Simulation summary

When WMoTe₄ in P-6m2 is calculated with rev-vdW-DF2, the lowest zone-centre optic mode frequency (negative when imaginary) is 23.46 cm-1.
When BaSrZr₂O₆ in Amm2 is calculated with MACE-MPA-0 (machine-learned potential), the lowest zone-centre optic mode frequency (negative when imaginary) is -38.84 cm-1.
We ran MACE-MPA-0 (machine-learned potential) on CoCu in P-6m2 and found that its lowest zone-centre optic mode frequency (negative when imaginary) is 109.6 cm-1.
We ran DFT-PBEsol on Sc₄InN₅ in Immm (biaxially strained by +3% in the (001) plane, cell otherwise fixed) and found that its calculated band gap Eg is 0.5 eV.
When V₆PN₂ in P-31m is calculated with DFT-PBE (remark: doubtful: it includes the strain energy of another functional's geometry), the ΔHf is -0.7 eV atom⁻¹.
We ran DFT (r2SCAN) on BaTi₂O₅ in C2 (under biaxial strain of -2.4% in the (100) plane) and found that its directional harmonic mean hole mass ⟨1/mh*⟩⁻¹ is 2.335 m0.
When InGa2ScN4 in P-42m is calculated with SevenNet-l3i5 (machine-learned potential), the average volume per atom is 13 A^3/atom.
We ran DFT-PBEsol on scheelite-type NaO4I in I41/a and found that its lowest zone-centre optic mode frequency (negative when imaginary) is 86.36 cm-1.
When Ti₃Cu₂Al in Pmmn (uniaxial strain ε = +0.8% along [010]) is calculated with DFT (r2SCAN), the first-shell Ti bond distance (max.) is 3.045 angstrom.
When Ni₉Al₂Ge in P4/mmm is calculated with DFT-PBE, the net magnetic moment μ is 0.0 μ_B/atom.
When Ca2CdZnS4 in P4/mmm is calculated with DFT-PBE, the average volume per atom is 21 A^3/atom.
When SrGa2Al2 in C2/m is calculated with DFT-PBEsol, the D(E) averaged from about 0.2 eV below to about 0.2 eV above EF is 0.246 states/eV per atom.